Computed values

Formula; Symmetry; Theory; Remark; Result
GaAl3BAs5; R3m, #160; AM05; doubtful: the gap is so narrow that the bands may be inverted; electron effective mass 0.08 m_e
CaIrAl3; I4mm; DFT-PBEsol; without LO-TO splitting; highest zone-center phonon 360 cm-1
In4N3P; Cm, #8; SCAN; doubtful: it includes the strain energy of another functional's geometry; formation energy 0.0 eV/atom
RbScSe2; P-3m1, #164; TASK; -; electron effective mass 0.89 m_e